Computed values

Rb2LaBiTe4 (space group P2/m, monoclinic), at the lattice parameters of Cs2LaBiTe4; HISS; theoretical smallest direct gap 2.327 eV